Calculated properties

amorphous HfO₂ slab terminated by 6.7 F per nm², reaction F* + MoO2Cl2 → MoO2FCl2* (bound by one of its O in the place of that F), 1.19 nm² cell, gas at 10 Pa | transition-state theory on optB88-vdW//r2SCAN+rVV10 (remark: r2SCAN+rVV10 missed its lab check on sticking probabilities; a lower path may exist; includes a rearrangement of the surface; one patch of a glass that a learned potential made; the slab has a lower form; with estimated vibrations) | log10(k/s⁻¹) from the adsorbed state at 250 °C 2.2
methylated amorphous SiO2 (a model of SiOCH), with 2.8 Si-CH3 and 1.4 OH per nm², reaction O-H* + AlHMe2 → O-AlHMe* + CH4 (AlHMe2 = hydridodimethylaluminium) at a full inhibitor layer of (dimethylamino)trimethylsilane (bound by SiMe3(NMe2) + H* → SiC3H9* + C2H7N; 0.7 per nm²), 1.45 nm² cell, gas at 10 Pa | transition-state theory on rev-vdW-DF2//r2SCAN+rVV10 (remark: not checked against measurements; one patch of a glass that a learned potential made; the slab may have a lower form; with estimated vibrations) | log10(k/s⁻¹) from the adsorbed state at 250 °C -0.4
Cu (111), bare, reaction HfCp(NMe2)3 → Hf(C5H5)(NMe2)2* + NMe2* (HfCp(NMe2)3 = (cyclopentadienyl)tris(dimethylamido)hafnium) at a full inhibitor layer of thiophene (bound by thiophene → C4H3S* + ½ H2; 4.7 per nm²), 1.48 nm² cell, gas at 10 Pa | transition-state theory on rev-vdW-DF2//r2SCAN+rVV10 (remark: not checked against measurements; from a constrained structure, not a true saddle; the inhibitors move aside, over an unknown barrier; with estimated vibrations) | log10(k/s⁻¹) from the adsorbed state at 250 °C -25.3
OH-covered wurtzite CoO(0001) (5.7 bridging OH/nm²) as a model for the native oxide on Co, reaction Si(nPr)(OMe)3 → Si(nPr)(OMe)2* + OMe* (Si(nPr)(OMe)3 = trimethoxy(propyl)silane), 1.40 nm² cell, gas at 10 Pa | transition-state theory on HSE06-D3(BJ)//r2SCAN+rVV10 (remark: r2SCAN+rVV10 missed its lab check on sticking probabilities; a higher saddle may lie on the way; a lower path may exist; includes a rearrangement of the surface; with estimated vibrations) | log10(k/s⁻¹) from the adsorbed state at 250 °C 5.6
clean TiN(100) surface, reaction Mo(cht)(CO)3 → Mo(cht)(CO)2* + CO* (Mo(cht)(CO)3 = tricarbonyl(cycloheptatriene)molybdenum) at a full inhibitor layer of aniline (bound by aniline → C6H6N* + ½ H2; 4.5 per nm²), 1.78 nm² cell, gas at 10 Pa | transition-state theory on rev-vdW-DF2//r2SCAN+rVV10 (remark: not checked against measurements; from a constrained structure, not a true saddle; the inhibitors move aside, over an unknown barrier; with estimated vibrations) | log10(k/s⁻¹) from the adsorbed state at 250 °C -37.2
O-Mo(PhEt)(PhEt·H)*-modified a-TiO₂ (4.1 OH per square nanometre), the chemisorbed product of O-H* + Mo(PhEt)2 → O-Mo(PhEt)(PhEt·H)*, reaction Mo(PhEt)(PhEt·H)* + H2 → MoH(PhEt)(PhEt·H)* + H* (with that H on an atom that held the fragment), 1.46 nm² cell, gas at 10 Pa | transition-state theory on HSE06-D3(BJ)//r2SCAN+rVV10 (remark: not checked against measurements; a lower path may exist; one patch of a glass that a learned potential made; the precursor's own reaction is doubtful; with estimated vibrations) | log10(k/s⁻¹) from the adsorbed state at 250 °C -1.5
W (110), bare, reaction HfCp(NMe2)3 → Hf(C5H5)(NMe2)2* + NMe2* (HfCp(NMe2)3 = (cyclopentadienyl)tris(dimethylamido)hafnium) at a full inhibitor layer of (dimethylamino)dimethyl(octyl)silane (bound by SiMe2(nOct)(NMe2) → SiC11H26N* + CH3*; 1.3 per nm²), 1.48 nm² cell, gas at 10 Pa | transition-state theory on optB88-vdW//r2SCAN+rVV10 (remark: not checked against measurements; an unconfirmed saddle; the inhibitors move aside, over an unknown barrier; with estimated vibrations) | log10(k/s⁻¹) from the adsorbed state at 250 °C -8.9
amorphous MoO3 with 4.1 OH per nm² (a model of molybdenum's native oxide), reaction MoCl5 → MoCl4* + Cl* at a full inhibitor layer of acetic acid (bound by AcOH + OH* → C2H3O2* + H2O; 4.1 per nm²), 1.46 nm² cell, gas at 10 Pa | transition-state theory on HSE06-D3(BJ)//r2SCAN+rVV10 (remark: not checked against measurements; a structure isn't fully relaxed; from a constrained structure, not a true saddle; its electronic state is in doubt; may be too low, as electrons probably enter the slab's coarsely sampled conduction band; one patch of a glass that a learned potential made; the reference layer relaxed to a lower form; the top may be a constrained point on the way into the layer; with estimated vibrations) | log10(k/s⁻¹) from the adsorbed state at 400 °C 10.2 | log10 of the gross forward rate per site in s⁻¹ at 400 °C, not corrected for the reverse reaction 2.9
β-Si3N4(0001) with 6.0 Si-H and 6.0 NH per nm², reaction N-H* + Ru(dmbd)(CO)3 → N-Ru(CO)3(dmbd·H)* (Ru(dmbd)(CO)3 = tricarbonyl(2,3-dimethylbutadiene)ruthenium), 1.50 nm² cell, gas at 10 Pa | transition-state theory on ωB97M-V//r2SCAN+rVV10 (remark: r2SCAN+rVV10 missed its lab check on sticking probabilities; a lower path may exist; with estimated vibrations) | log10(k/s⁻¹) from the adsorbed state at 250 °C -18.3
Mo (110), bare, reaction [C2H5S]* + Mo(CO)6 → [C2H5S]Mo(CO)5* + CO at a full inhibitor layer of ethanethiol (bound by EtSH → C2H5S* + ½ H2; 5.9 per nm²), less one molecule per cell,, 1.54 nm² cell, gas at 10 Pa | transition-state theory on optB88-vdW//r2SCAN+rVV10 (remark: not checked against measurements; from a constrained structure, not a true saddle; with estimated vibrations) | log10(k/s⁻¹) from the adsorbed state at 250 °C -0.2 | log10 of the reaction probability per surface collision at 250 °C -15.2
Ru (0001), bare, reaction [C4H9S]* + RuCpEt(CO)2 → [C4H9S]Ru(C5H5)Et(CO)* + CO (RuCpEt(CO)2 = dicarbonyl(cyclopentadienyl)(ethyl)ruthenium) at a full inhibitor layer of butanethiol (bound by BuSH → C4H9S* + ½ H2; 5.7 per nm²), less one molecule per cell,, 1.57 nm² cell, gas at 10 Pa | transition-state theory on r2SCAN+rVV10 (remark: not checked against measurements; from a constrained structure, not a true saddle; with estimated vibrations) | log10(k/s⁻¹) from the adsorbed state at 250 °C -13.6
4H-SiC(0001) surface with each outermost Si atom capped by a single H, reaction Si-H* + Ru(PhEt)(Et-chd) → Si-Ru(PhEt)(Et-chd·H)* (Ru(PhEt)(Et-chd) = (1-ethyl-1,4-cyclohexadiene)(ethylbenzene)ruthenium), 0.98 nm² cell, gas at 10 Pa | transition-state theory on HSE06-D3(BJ)//r2SCAN+rVV10 (remark: r2SCAN+rVV10 missed its lab check on sticking probabilities; a lower path may exist; crowded by its periodic images; its electronic state is in doubt; on the hexagonally stacked one of this polytype's two terraces; the path was followed in a higher electronic state; the saddle may be that of another motion; with estimated vibrations) | log10(k/s⁻¹) from the adsorbed state at 250 °C -16.7